Simulation summary

At the DFT (r2SCAN) level, a La-for-Ba substitution (LaBa) (11-fold site) in Ba2InTe4 (space group P2_1/m) (on 1 of 8 sublattice sites) shows a cell length a of 8.216 Å, a length of lattice vector b of 7.017 Å, a lattice parameter c of 9.790 Å, a mean dopant-site bond length (CN = 11) of 3.639 Å and a ΔV/V (per-atom volumes) of -0.830 %.
At the DFT (r2SCAN) level, a neutral Te monovacancy (VTe) (site 2 of 2) in Cd3Zn3S4Te2 (space group P3m1) (36-atom supercell, elemental reference states) shows an E_f of 3.31 eV.
According to r2SCAN-L, cubic Laves phase TiCo2 has a DOS near EF (about ±0.4 eV) of 1.360 states/eV per atom, a spin polarisation in the vicinity of the Fermi level of -32.44 % and a largest local magnetic moment (spin contribution) of 1.085 μ_B.
At the DFT (r2SCAN) level, a (1 1 0)-oriented surface of CoV (space group Pm-3m) (12.1-Å-thick slab) (remark: doubtful) shows a work function of 4.39 eV.
At the r2SCAN+D3(BJ) level, a Ca-for-Sc substitution (CaSc) in LiSc2RuO6 (space group P2_1/c) (on 1 of 8 sublattice sites) (remark: not the ground state) shows a total spin magnetic moment of the cell of 11 μ_B and a largest local magnetic moment (spin contribution) of 1.644 μ_B.
At the DFT (PBEsol) level, InGa2P3 (space group C2/m) (remark: doubtful) shows an electron band mass of 0.24 m0.
According to hybrid DFT (HSE06), an Al-for-Co substitution (AlCo) in CoSn2 (cobalt distannide) (space group I4/mcm) (on 1 of 8 sublattice sites) (remark: doubtful: it includes the strain energy of another functional's geometry) has a substitution energy E_sub of 0.11 eV.
At the DFT (r2SCAN) level, a B-for-Al substitution (BAl) in Sc2GaAlN4 (space group Cm) (on 1 of 4 sublattice sites) shows a calculated max. energy gap near EF of 2.500 eV and a calculated HOMO-LUMO gap of 2.500 eV.